Computed values

Ti5Nb7Sn4 (space group P2) by PBE => volume 18.5 A^3/atom
PNH3Cl3 (space group Cm, monoclinic) by r²SCAN+D4 => volume 16.6 A^3/atom